tetragonal CdHgS₂ (P4/mmm), in the unit cell of MgHgS₂ by PET-MAD-S 1.6 (machine-learned potential) → lowest ω_opt(Γ) (< 0 if imaginary) 55.12 cm^-1
hexagonal WMo₂C₃ (P6̄m2), at a pressure of 3 GPa by PBEsol → lowest ω_opt(Γ) (< 0 if imaginary) 171.5 cm^-1
arsenious sulfide, atomically thin sheet, +2% in-plane uniaxial strain perpendicular to the shortest lattice vector, other dimensions fixed by PBEsol → lowest ω_opt(Γ) (< 0 if imaginary) 36.42 cm^-1
wurtzite aluminum monophosphide (P6₃mc), in the unit cell of GaP by PBE → lowest ω_opt(Γ) (< 0 if imaginary) 105.5 cm^-1, average electronic part of the relative permittivity 8.204; vs experiment: unstrained AlP (cubic, F-43m): electronic permittivity 7.4
SnGeO4 (Cmmm), +0.5% uniaxial strain along [100] by CHGNet 0.3.0 (machine-learned potential) → lowest ω_opt(Γ) (< 0 if imaginary) 103.0 cm^-1
tetragonal K₂FCl (P4/mmm) by PBEsol → lowest ω_opt(Γ) (< 0 if imaginary) -78.49 cm^-1
tetragonal zirconium oxide sulfide (I4̄m2) by SevenNet-0 (machine-learned potential) → lowest ω_opt(Γ) (< 0 if imaginary) -283.9 cm^-1
tetragonal CdSnO₂ (P4mm) by SevenNet-l3i5+D3(BJ) (machine-learned potential) (remark: doubtful: it relaxed to a cell whose proportions differ from the given one's by over 8%) → lowest ω_opt(Γ) (< 0 if imaginary) 93.44 cm^-1